{"compound": "adsorbate-free Ir (111) facet", "system": "surface Ir atom (bonded to H and 9 Ir, and to Si of the adsorbate; 0.1 Å above the adsorbate-free surface's top heavy atom; one of 2 alike) beside reacted SiH2Cl2 (split into Cl2Si (on Ir) and 2 × H (on Ir)), areal coverage of 0.98 per square nanometer", "method": "RPBE ΔSCF on r2SCAN+rVV10 geometries", "remark": "its lab check passed, but had no case like this; other products may be lower", "Ir 4f7/2 BE (vs. EF, one-point calibration to experiment) [eV]": 60.61, "Ir 4f7/2 CLS relative to the substrate component [eV]": -0.20}